First-principles data

a-In–Ga–Zn–O with cation ratio In:Ga:Zn = 1:1:2, O atom (neighbours Zn at 1.94 Å (which has 4 O), Zn at 2.02 Å (4 O), Zn at 2.05 Å (4 O), In at 2.14 Å (6 O)), defect-free, melt-quenched sample 4 | r²SCAN ΔSCF (remark: not checked against measurements; a learned potential made the glass) | O 1s binding energy relative to the average for oxygen in the defect-free film: -0.32 eV
gas-phase dissociative electron attachment e⁻ + GeH(OMe) → GeH⁻ + OCH3 | PBE0-D3(BJ)//ωB97X-D3(BJ) (remark: not checked against measurements) | reaction threshold energy from thermochemistry at 0 K: 2.39 eV
pristine aluminum (111) substrate, surface Al atom (bonded to 7 Al, and to F of the adsorbate; 0.3 Å above the adsorbate-free surface's top heavy atom) beside reacted WF6 (split into F5W (on Al) and F (on Al)), surface coverage 0.91 nm⁻² | r²SCAN ΔSCF on r²SCAN+rVV10 geometries (remark: its lab check passed, but had no case like this; other products may be lower) | Al 2p3/2 BE (vs. EF, one-point calibration to experiment): 72.87 eV | ΔEB(Al 2p3/2) relative to the substrate line: 0.22 eV | Al 2p3/2 initial-state shift vs. the substrate line: -0.07 eV | final-state contribution to the Al 2p3/2 core-level shift relative to the substrate peak: 0.29 eV
m-HfO2(001) surface hydroxylated with 7.6 bridge-bonded OH per nm², reaction O-Hf(C5H5)(NMe2)2* + H2O → O-Hf(C5H5)(NMe2)(OH)* + HNMe2 (co-reactant's ligand exchange; following O-H* + HfCp(NMe2)3 → O-Hf(C5H5)(NMe2)2* + HNMe2; the grafted Hf is bonded to two O and one OH of the surface), A = 1.06 nm² per surface cell | transition-state theory on ωB97M-V//r²SCAN+rVV10 (remark: r2SCAN+rVV10 missed its lab check on barriers; a higher saddle may lie on the way; the barrier may be largely the molecule's release from another site) | log₁₀ of the first-order rate constant for reaction from the adsorbed state, in s⁻¹, at 400 °C: 6.1
CHCCHCO(a) → CCCHCO(a) + H(a) on the Co(0001) facet | rev-vdW-DF2 (remark: not checked against measurements) | reaction energy for separately adsorbed reactants and products: 0.34 eV
underdense amorphous InGaZnO4 of density 5.24 g/cm³, Zn atom (bonded to 3 O and 1 H; to 4 O without the defect; 1.71 Å from the defect) at an O vacancy holding two H (charge 0; as two H on metals; the missing O was bonded to 2 Ga and 1 Zn; nearest metals Zn at 1.7 Å, Ga at 2.0 Å, Ga at 2.7 Å, Zn at 2.8 Å and Zn at 3.5 Å) | LAK on r²SCAN geometries (remark: such values missed their lab check; a learned potential made the glass; includes a lasting rearrangement of the glass; the sign means little, as η is near 1) | electric quadrupole interaction constant C_Q(⁶⁷Zn): -13.4 MHz
Ir(EtCp) adsorbed on Si-terminated IrSi(011) (axes b < a < c) | r²SCAN+rVV10//rev-vdW-DF2 (remark: the same calculation in rev-vdW-DF2 missed its lab check) | E_form (ref. Ir(s), CH4(g), H2(g)): 6.10 eV
CSL Σ3 asymmetric tilt grain boundary (77-5)/(-1 -1 11), common axis [1-10], in fcc iridium | RPBE (remark: not checked against measurements) | W_sep: 3.69 J/m2
a-Al2O3 with a surface OH coverage of 7.2 per nm², reaction [C6H6N]* + MoOCl4 → Cl* + [C6H6N]MoOCl3 at a full inhibitor layer of aniline (bound by aniline + OH* → C6H6N* + H2O; 4.5 per nm²), A = 1.11 nm² per cell | optB88-vdW//r²SCAN+rVV10 (remark: not checked against measurements; a higher saddle may lie on the way; from a constrained structure, not a true saddle; one patch of a glass that a learned potential made; the adsorbed precursor is ionized, so this holds only at about one per cell; the constraint may raise the top; the slab has a lower form) | activation energy Ea referenced to the adsorbed state: 3.70 eV
gaseous NiOCl, name: chlorooxonickel | B2GP-PLYP-D3(BJ)//ωB97X-D3(BJ) (remark: not checked against measurements; lacks the spin-orbit correction) | adiabatic ionization energy (AIE) including structural rearrangement of the cation: 9.98 eV
splitting of chemisorbed CH3CH2CH2 into adsorbed CH3CHCH2 and a hydrogen adatom on Si-terminated NiSi2(111) | RPBE//rev-vdW-DF2 | activation energy (Ea) relative to the adsorbed reactant state: 1.66 eV
CNC(CH3)NC(a) → CNC(CH2)NC(a) + H(a) on the Ru(0001) facet | r²SCAN+rVV10//rev-vdW-DF2 (remark: not checked against measurements) | reaction energy for separately adsorbed reactants and products: -0.16 eV
clean RuAl(110), C atom (in C4H9S; bonded to 2 H and 2 C; one of 2 alike) of reacted BuSH (split into C4H9S (on Ru) and H (on Ru)), surface coverage 1.00 nm⁻² | r²SCAN ΔSCF on r²SCAN+rVV10 geometries (remark: its lab check passed, but had no case like this; other products may be lower) | C 1s BE (vs. EF, one-point calibration to experiment): 284.70 eV
4H-SiC, Ti dopant on a Si site, 4H polytype, charge -1, spin 1/2, on the quasi-cubic site of Si, about C1 symmetry, nucleus: Si with 4 C at 1.84 to 1.90 Å, 3.18 Å from the atom with the most spin, the lower in isotropic coupling's size of 2 such | PBEsol on HSE06 geometries (remark: not fully relaxed; sensitive to the k-mesh) | ∫(ρ↑ − ρ↓) dV over the atom's Voronoi cell: 0.015 electrons
β-Si3N4(0001) substrate with reactive-site densities of 6.0 NH2/nm² and 6.0 NH/nm², reaction N-H* + Sn(NMe2)4 → N-Sn(NMe2)3* + HNMe2 (first ligand exchange), A = 1.50 nm² per surface cell | RPBE//r²SCAN+rVV10 (remark: not checked against measurements; includes a rearrangement after desorption) | energy required to desorb the gaseous product: -1.48 eV
a-In–Ga–Zn–O with cation ratio In:Ga:Zn = 1:1:4, O atom (bonded to 3 In and 1 Ga at 2.09 to 2.29 Å), defect-free, melt-quenched sample 1 | r2SCAN (remark: such values missed their lab check; a learned potential made the glass) | C_Q (e²qQ/h) of ¹⁷O: -1.81 MHz | quadrupolar asymmetry parameter ηQ: 0.59